PBEsol on r²SCAN geometries run on P substituting for Ti in amorphous Ti38B25N37, site average (remark: not checked against measurements; a learned potential made the glass; some hops don't start from their lowest state; sites were chosen for an easy hop of the host's atom) finished: jump barrier into an adjacent titanium vacancy = 0.98 eV